Computed values

Ru2VIn [Fm-3m, cubic] | r2SCAN+rVV10 | compression modulus: 239 GPa
CsSc13In12Hf5Se36 [P2/m] | r2SCAN+rVV10 | compression modulus: 30 GPa
Ti7WRu6 [R-3, rhombohedral] | DFT-r2SCAN | compression modulus: 225 GPa
Li2SiO3 [Cmc2_1, orthorhombic] | DFT-r2SCAN | compression modulus: 82 GPa
Ca4Pt3TiO12 [R-3, rhombohedral] | DFT-r2SCAN | compression modulus: 148 GPa
Ni8Cr2O11 [P-1] | r2SCAN+U | compression modulus: 195 GPa
UTiNi2H6 [Amm2, orthorhombic] | DFT-r2SCAN | compression modulus: 140 GPa
Ga6AlTcSi8O28 [P1, triclinic] | DFT-r2SCAN | compression modulus: 127 GPa